crystal, space group, system, method, remark, result
TaNb₂W₂Mo, Amm2, -, r2SCAN, -, volume 17 Å³ per atom
BeHg₇SSe₇, P3m1, -, r2SCAN, -, volume 28 Å³ per atom
BaNi, P6₃/mmc, on the lattice of BaPt, r2SCAN, -, lowest optical phonon at the zone centre (negative if imaginary) -69.41 cm⁻¹
In₂Bi, P6₃/mmc, -, HSE06, without LO-TO splitting, top optical phonon 99 cm⁻¹
BiVO4, C2, -, DD-r2SCANH, -, calculated smallest direct gap 5.365 eV; median energy of the optical transitions 8.933 eV
MgCu₄Tl, F4̄3m, -, SG4, -, volume 14 Å³ per atom
Na2Ag2Br3I, P4/mmm, -, PET-OMAD-S (machine-learned potential), -, energy of formation -0.9 eV per atom
Be₂HgZnSe₄, Cm, -, PBEsol, -, energy of formation -0.5 eV per atom
Ca₂IrZnC, P4/mmm, -, r2SCAN, -, density of states within about 0.2 eV of the Fermi level 0.424 states/eV per atom
CdTiSO₆, P312, -, r2SCAN+rVV10, -, mean electron mass 0.60 electron masses
Ga₂At₃, I4₁/amd, +0.75% biaxial strain in the (110) plane, r2SCAN, -, "energy relative to the unstrained cell 0.352 meV/atom; mean in-plane stress, positive in tension 0.192 GPa"
wurtzite BeTe, -, +1.2% biaxial strain in the (0001) plane, r2SCAN, -, "energy relative to the unstrained cell 2.916 meV/atom; mean in-plane stress, positive in tension 1.695 GPa"
TiGeSi, Cmmm, on the lattice of WGeSi, WC, -, calculated band gap 0.0 eV
PdIn, Pm-3m, "+2% biaxial strain in the (111) plane, other dimensions held", LDA, -, "density of states within about 0.2 eV of the Fermi level 0.375 states/eV per atom; mean Fermi velocity 9.426 10⁵ m/s; energy relative to the unstrained cell 12.44 meV/atom; mean in-plane stress, positive in tension 5.693 GPa"
GeInSbSe, P3m1, -, LDA (VWN), -, calculated smallest direct gap 0.385 eV
TaN, P6̄2m, -, HISS, -, density of states within about 0.2 eV of the Fermi level 0.061 states/eV per atom
VCu₂, Cmcm, -, MACE-MPA-0 (machine-learned potential), -, shear modulus (Hill average) 49.77 GPa; Young's modulus (Hill average) 133.4 GPa; highest zone-centre vibration of the computed cell 225.1 cm⁻¹; Poisson's ratio (Hill average) 0.341; longitudinal speed of sound in a polycrystal 5.111 km/s; transverse speed of sound in a polycrystal 2.513 km/s
GaAlAsSb, R3m, -1% biaxial strain in the (0001) plane, optB88-vdW, -, "energy relative to the unstrained cell 1.976 meV/atom; mean in-plane stress, positive in tension -1.156 GPa"
Ba3TiS4O, R3m, -, HSE06, -, lowest optical phonon at the zone centre (negative if imaginary) 35.86 cm⁻¹
Mg₆AlIn, P4/mmm, -, LAK, -, volume 21 Å³ per atom
L12 Pt₃Sn, Pm3̄m, -, HSE12s, -, calculated band gap 0.0 eV
SrHgIn₂Ge, I4mm, -0.8% biaxial strain in the (110) plane, HSE06, -, volume 27 Å³ per atom
SbTe₅, P2/m, +1% biaxial strain in the (001) plane, HSEsol, -, "energy relative to the unstrained cell 0.619 meV/atom; mean in-plane stress, positive in tension 0.350 GPa"
CsK3H4, I4/mmm, +0.8% biaxial strain in the (001) plane, LDA, -, calculated band gap 2.1 eV
Cu₃Te₂, P3̄m1, -, PBEsol+D3(BJ), -, volume 18 Å³ per atom
HfFeIrIn, F4̄3m, -, LDA, -, volume 15 Å³ per atom
MgIr₂Sn₂, P3̄m1, -, HISS+SOC, -, volume 18 Å³ per atom
TaV₅Pd₄, Cmmm, -, rev-vdW-DF2, -, density of states within about 0.4 eV of the Fermi level 0.970 states/eV per atom
BaMg₂O₃, Immm, at 8 GPa, r2SCAN, -, static permittivity 13
Zr₂Ti₂SnSb, I4mm, -, PBEsol, -, volume 20 Å³ per atom
MgSc₂Cd, Fm3̄m, on the lattice of MgSc2In, BLYP, -, calculated band gap 0.0 eV
NaLi₂YAs₂, P3̄m1, -, PBEsol, -, bulk modulus 46 GPa